Calculated properties

formula, case, functional, remark, total spin moment for q = +1 [μB]
ferroelectric orthorhombic HfO2, defect pair of substitutional Mg on the Hf site and substitutional Ti on the Hf site, HSE, the host may rearrange around Mg_Hf–Ti_Hf(+1); a lower state of Mg_Hf–Ti_Hf(+1) may be missing, 1